First-principles data

| crystal | symmetry | system | theory | remark | result |
|---|---|---|---|---|---|
| reaction chd* → cyclo[CH2CHCHCHCHCH]* + H* on Rh(111) precovered with 11.9 H per nm² | - | 1.01 nm² cell, chd: 1,3-cyclohexadiene | RPBE//rev-vdW-DF2 | - | activation barrier relative to the adsorbed reactant 0.61 eV |
| ALD surface step Mo(CO)6* + O* → Mo(CO)5* + CO2* on Mo(321) with 10.8 nm⁻² of preadsorbed O | - | slab cell with a surface area of 1.67 nm² | RPBE//rev-vdW-DF2 | the barrier may be too high, as the path starts above the reactants' lowest state; it binds differently on the clean surface; the clean surface's cell may differ in width | transition-state energy relative to that on the clean surface, both referenced to the gas phase 6.11 eV |
| intermediate in the aqueous oxidation of the Si-Ge bond of Si(GeH3)3-GeH3 (a cluster model of SiGe) by H2O2 with NH3 | - | 3 further explicit waters, etchant at 1 mol/L, its parts already together, multistep oxidation; at this point: adduct | B3LYP-D4/C-PCM | - | Si(central)–Ge(leaving) bond length 2.409 Å; new Si–O bond length 1.923 Å; angle of the new bond relative to the bond to the leaving group 86 degrees |
| H elimination from adsorbed CH$_{4}$ to adsorbed CH$_{3}$ on Al-terminated Al$_{3}$Ta(110) already carrying 8.6 CH$_{3}$/nm² | - | 1.4 nm² surface supercell | optB88-vdW//rev-vdW-DF2 | the same calculation in rev-vdW-DF2 missed its lab check on clean surfaces' barriers; the layer has a lower arrangement that the search missed; the layer rearranges into a higher form than its reference, and a lower one may exist | activation barrier relative to the adsorbed reactant 2.57 eV; apparent activation barrier, referenced to the gas-phase reactant 2.39 eV; transition-state energy relative to that on the clean surface, both referenced to the gas phase 0.84 eV |
| the aqueous cleavage of the Si-Si bond of SiH3-SiH3 (a cluster model of silicon) by F⁻ | - | 1 further explicit water, etchant at 1 mol/L, associative path | ωB97M-V/SMD//B3LYP-D4 | this method missed its lab check; with so few waters the separated reactants lie too high, so the etchant seems too reactive | reactant complex (RC) electronic energy relative to infinitely separated reactants -19.0 kJ/mol; ΔE‡_el (separated reactants → TS1, Si-F bond formation) -23.7 kJ/mol; relative electronic energy of the first intermediate (adduct, separated reactants = 0) -26.8 kJ/mol; relative electronic energy of the second intermediate (bond cleaved, new group at the center, separated reactants set to zero) 9.0 kJ/mol; electronic energy of the third intermediate relative to the separated reactants, with the bond broken and a new group on the center -0.5 kJ/mol; ΔE$_{elec}$ of hydrogen-transfer TS4 relative to infinitely separated reactants 7.6 kJ/mol |
| Ru (ruthenium) | #194 | (0001) cleavage with Ta replacing Ru atoms at the fracture plane, 5.26 Ta atoms/nm² (1 per 3 primitive in-plane cells), charge-neutral supercell, cleavage plane between atomic layers 2.13 Å apart, Ta in the crystal prior to cleavage | DFT (r2SCAN) | - | partial charge on tantalum from Bader analysis 1.35 e; minimum Ta-Ru distance 2.701 Å; expansion perpendicular to the sheet 0.14 Å |
| Si$_{2}$H$_{6}$* → SiH$_{3}$SiH$_{2}$* + H* over Si-terminated tetragonal MoSi$_{2}$(112) in the presence of 2.4 (CH$_{3}$)$_{3}$CN per nm² | - | 1.65 nm² surface supercell | RPBE//rev-vdW-DF2 | - | reverse reaction barrier with respect to separately adsorbed products 1.52 eV; apparent activation barrier, referenced to the gas-phase reactant 1.53 eV |
| reaction 2 Ni(dmap)2(g) + 9/2 [AlH(CH3)2]2(g) → Ni2Al3(s) + 6 Al(CH3)3(g) + 4 CH3N(CH3)CH2C(CH3)O(g) + 13/2 H2(g) | - | dmap: 1-dimethylamino-2-propoxide | optB88-vdW//rev-vdW-DF2 | this method missed its lab check, putting depositions too far uphill | reaction energy without zero-point or thermal corrections 2.53 eV; reaction Gibbs energy at 200 °C with all gaseous species at partial pressures of 1 bar -6.22 eV; reaction Gibbs energy at 300 °C with all gaseous species at partial pressures of 1 bar -7.83 eV; reaction Gibbs energy at 400 °C with all gaseous species at partial pressures of 1 bar -9.44 eV |
| amorphous InGaO_x (In/Ga = 1/5) | - | O atom (bonded to 1 In and 2 Ga; 2.16 Å from the defect) at interstitial H (charge +1; as a hydroxyl; nearest metals Ga at 2.3 Å, In at 2.6 Å, Ga at 2.7 Å, In at 2.9 Å and In at 2.9 Å) | LAK on r²SCAN geometries | such values missed their lab check; a learned potential made the glass | ¹⁷O quadrupolar coupling constant C_Q 4.11 MHz |
| wurtzite zinc oxide | #186 | technetium-for-zinc substitution, charge +1, spin 2, about Cs symmetry, nucleus: Zn with 4 O at 1.93 to 2.03 Å, 2.99 Å from the atom with the most spin, mean of 2 alike | hybrid DFT (HSE06) | - | zinc-67 nuclear quadrupole coupling constant (NQCC) 21.9 MHz; EFG asymmetry parameter η 0.19; integrated spin magnetization in the atom's Voronoi volume 0.006 electrons; atomic s spin population ρ$_{s}$ (PAW sphere) 0.003 electrons; l = 1 component of the spin population in the atom's PAW sphere -0.001 electrons; integrated d spin density inside the atomic PAW sphere 0.003 electrons |
| amorphous In-Zn oxide (In:Zn = 1:5) | - | Zn atom (neighbours O at 1.89 and 1.98 Å; H at 1.66 and 1.80 Å; nearest metal Zn at 2.72 Å; 1.66 Å from the defect) at an O vacancy holding two H (charge 0; as two H on metals; the missing O was bonded to 4 Zn; nearest metals Zn at 1.7 Å, Zn at 2.0 Å, Zn at 2.1 Å, Zn at 2.6 Å and In at 3.1 Å) | r²SCAN ΔSCF | not checked against measurements; a learned potential made the glass | Zn 2p core-level binding energy shift relative to the Zn average in the defect-free film 0.59 eV |
| Ti(CH$_{3}$)Cl adsorbed on the Si/Ti-terminated Ti$_{5}$Si$_{3}$(0001) surface | - | - | rev-vdW-DF2 | the program warned about an electronic state | shortest adsorbate-to-substrate Ti–Si bond distance 2.57 Å; shortest titanium-titanium bond from adsorbate to surface 2.61 Å; shortest adsorbate-to-substrate C–Ti bond distance 2.37 Å; shortest adsorbate-to-substrate Cl–Ti bond distance 2.50 Å; Ti-C bond length of the adsorbed species 2.18 Å; max. C-H bond length (adsorbate) 1.12 Å |